Computed values

## diffusion of the pair of substitutional Ti and a vacancy on Al sites along the (211) twin boundary in θ-CuAl2
r2SCAN results
remark: not checked against measurements
point-defect segregation energy from bulk CuAl2 (negative if exothermic): -0.27 eV

## outward diffusion of H at the TiN(100) surface, the most weakly bound atom of an adsorbed layer of 9.8 H atoms/nm² (7 per cell), with the others left on the surface, from its most stable site 2.15 to 4.3 Å deep to that up to 2.15 Å deep
rev-vdW-DF2 results
remark: not checked against measurements
overall energy barrier without zero-point correction: 0.40 eV
ZPE correction to the activation energy: -0.07 eV
attempt frequency at 300 °C: 1.1e+13 s⁻¹

## RuAl (Pm-3m, #221), Pd diffusion by exchange with a vacancy, starting from Pd on Al's site and a vacancy of Al, whose lowest pair has Pd moved to Ru's site
PBEsol on r2SCAN geometries results
remark: the same calculation in r2SCAN missed its lab check; a structure wasn't relaxed in its final electronic state; a lower, disordered structure isn't counted; an upper bound; the vacancy wasn't relaxed in its final electronic state
extrinsic diffusion activation energy (fixed vacancy concentration): 2.98 eV

## TS of the addition channel leading to W(OH)F5 in the gas-phase reaction of WOF4 with HF, singlet path
ωB97X-V results
r(H–F) for the bond being broken: 1.17 Å
Mayer bond order of the breaking H–F bond: 0.46
interatomic distance R(W-F) of the incipient bond: 2.13 Å
Mayer bond order of the incipient W···F bond: 0.51
interatomic distance R(H-O) of the incipient bond: 1.22 Å
Mayer bond order of the incipient H···O bond: 0.45

## MoO2Cl2 on a hydroxylated MgO(111) slab, bridging OH density 13.1 nm⁻², coverage 1.09 per nm², intact
ωB97M-V//r2SCAN+rVV10 results
remark: not checked against measurements; a bond of the surface opens
adsorption energy, negative when adsorption is favourable: -1.22 eV

## hydroxylated α-cristobalite SiO2(101) (single silanols, 4.9 OH/nm²), band of the bend of CH bonded to two C and Ru (mixed with the C-C stretch of CH bonded to two C and Ru; the 2nd highest in wavenumber of 3 such; 3 modes per cell) at the reacting site before the step O-Ru(EtCp)* + N2H4 → O-Ru(NHNH2)* + EtCpH (earlier: Ru(EtCp)(dmpd) binds at O-H and loses dmpd as Hdmpd; dmpd = 2,4-dimethylpentadienyl), 1.6 nm² cell
r2SCAN+rVV10 results
weight of the assigned motion in the band: 50 %

## chlorinated monoclinic HfO2(-111), with 9.2 Cl per nm², reaction Hf* + 4 Cl* + 3 CF3COOH(g) → Hf vacancy + HfCl(CF3COO)3(g) + 3 HCl(g) at a top Hf atom (originally bonded to 4 O and 3 Cl), 1.31 nm² cell
rev-vdW-DF2//r2SCAN+rVV10 results
remark: r2SCAN+rVV10 missed its lab check on which materials etch; includes the strain of a crowded layer; may include a rearrangement of the surface
overall reaction energy, normalised to the number of atoms removed: 0.87 eV

## zinc blende AlN with Mg on 25% of the cation sites and Ge on 25% of the cation sites, stress-free, one quasi-random Al24Mg12Ge12N48 cell
LDA results
remark: not checked against measurements
energy relative to the wurtzite phase: 38.2 meV per formula unit